| Formula | Symmetry | Case | Theory | Remark | Result |
|---|---|---|---|---|---|
| corundum (Al2O3) | - | Si_Al-Ca_Al pair, charge +2, spin 1, about C1 symmetry, nucleus: O with 4 Al at 1.88 to 2.15 Å and 1 O at 2.13 Å, 7.14 Å from the atom with the most spin | DFT-HSE06 | - | isotropic ¹⁷O hyperfine coupling a -29.2 MHz; axial ¹⁷O hyperfine coupling b (A∥ = a + 2b) -40.3 MHz; quadrupole coupling eQVzz/h of ¹⁷O -8.44 MHz; field-gradient asymmetry η 0.39; net spin on the atom (in its Voronoi cell) 0.489 electrons; net s spin on the atom (in its PAW sphere) 0.011 electrons |
| HfO2 | Pca21 | N on O's site next to Sc on Hf's site, charge +1, spin 1/2, on the O site with 3 Hf at a mean 2.10 Å, about C1 symmetry, nucleus: O with 1 N at 1.39 Å, 2 Hf at 2.20 to 2.41 Å and 1 Sc at 2.27 Å, 1.39 Å from the atom with the most spin | DFT-HSE06 | the electron may be partly the host's own | isotropic ¹⁷O hyperfine coupling a -11.6 MHz; axial ¹⁷O hyperfine coupling b (A∥ = a + 2b) -22.4 MHz; quadrupole coupling eQVzz/h of ¹⁷O -11.3 MHz; field-gradient asymmetry η 0.49; net spin on the atom (in its Voronoi cell) 0.121 electrons; net s spin on the atom (in its PAW sphere) 0.002 electrons |
| monoclinic ZrO2 | - | F_O-Al_Zr pair, charge +1, spin 1/2, on the O site with 3 Zr at a mean 2.09 Å, about C1 symmetry, nucleus: O with 3 Zr at 2.05 to 2.17 Å, 2.74 Å from the atom with the most spin | DD-PBE0 on HSE06 geometries | a lower, rearranged state exists | isotropic ¹⁷O hyperfine coupling a -6.48 MHz; axial ¹⁷O hyperfine coupling b (A∥ = a + 2b) -8.52 MHz; quadrupole coupling eQVzz/h of ¹⁷O -0.54 MHz; net spin on the atom (in its Voronoi cell) 0.049 electrons |
| zircon-type ZrSiO4 | - | V_O-La_Zr pair, charge -2, spin 1/2, about Cs symmetry, nucleus: O with 1 Si at 1.61 Å, 1 Zr at 2.08 Å and 1 La at 2.60 Å, 4.67 Å from the atom with the most spin | r2SCAN on HSE06 geometries | in a test radical the isotropic part was over 25% off the all-electron value | isotropic ¹⁷O hyperfine coupling a -5.69 MHz; axial ¹⁷O hyperfine coupling b (A∥ = a + 2b) -0.54 MHz |
| HfZrO4 | Pc | Al_Zr-Al_Hf pair, polar orthorhombic phase, Hf and Zr in alternate (001) planes, charge -1, spin 1/2, about C1 symmetry, nucleus: O with 1 Al at 1.95 Å, 1 Hf at 2.04 Å and 1 Zr at 2.17 Å, 2.46 Å from the atom with the most spin | r2SCAN on HSE06 geometries | this charge is never the stable one; in a test radical the isotropic part was over 25% off the all-electron value | isotropic ¹⁷O hyperfine coupling a -26.2 MHz; axial ¹⁷O hyperfine coupling b (A∥ = a + 2b) -21.9 MHz |
| beta-Ga2O3 | C2/m | Ge on Ga's site next to interstitial O, charge 0, spin 1/2, on the Ga site with 4 O at a mean 1.84 Å, about C1 symmetry, nucleus: O with 3 Ga at 1.86 to 1.95 Å and 1 O at 2.00 Å, 2.0 Å from the atom with the most spin | PBEsol on HSE06 geometries | this charge is never the stable one | isotropic ¹⁷O hyperfine coupling a -61.0 MHz; axial ¹⁷O hyperfine coupling b (A∥ = a + 2b) -56.3 MHz; quadrupole coupling eQVzz/h of ¹⁷O -1.01 MHz; net spin on the atom (in its Voronoi cell) 0.343 electrons |
| wurtzite ZnO | P63mc | Tc on Zn's site, charge +3, spin 1, about C3v symmetry, nucleus: O with 4 Zn at 1.90 to 2.00 Å, 4.36 Å from the atom with the most spin, mean of 6 alike | DFT-HSE06 | - | isotropic ¹⁷O hyperfine coupling a -0.80 MHz; axial ¹⁷O hyperfine coupling b (A∥ = a + 2b) -0.35 MHz; quadrupole coupling eQVzz/h of ¹⁷O -0.83 MHz; field-gradient asymmetry η 0.21; net spin on the atom (in its Voronoi cell) 0.003 electrons; net p spin on the atom (in its PAW sphere) 0.002 electrons |